Calculated properties

1. clean Rh(111) surface, surface Rh atom (bonded to 9 Rh, and to C of the adsorbate; 0.1 Å above the adsorbate-free surface's top heavy atom; one of 6 alike) beside the adsorbed product of the step Co(C5H5)(CO)* → Co(C5H5)* + CO* (earlier: CoCp(CO)2 dissociates at its bond to CO), at a coverage of 1.01/nm²: PBEsol ΔSCF on r2SCAN+rVV10 geometries (remark: its lab check passed, but had no case like this; may be in another magnetic state; the product may have lower forms) Rh 3d5/2 binding energy (referenced to the Fermi level, calibrated to one measured line) 306.89 eV, binding energy offset of the rhodium 3d5/2 photoemission peak from the substrate's own peak -0.32 eV